First-principles data

Q: What does PBEsol give for orthorhombic CdNa2Cl4 (#65)?
A: The theoretical band gap is 3.92 eV.

Task: estimate the PBEsol result for orthorhombic HfNa2K2Te4 (#21).
Answer: mean electronic relative permittivity 4.231 and long-wavelength refractive index (mean over directions) 2.057

Q: What does optB88-vdW give for orthorhombic CuTi5 (#65)?
A: The volume is 16.2 Å³/atom.

Q: What does HSEsol give for hexagonal V4B2SnGe (#187)?
A: The theoretical band gap is 0.00 eV.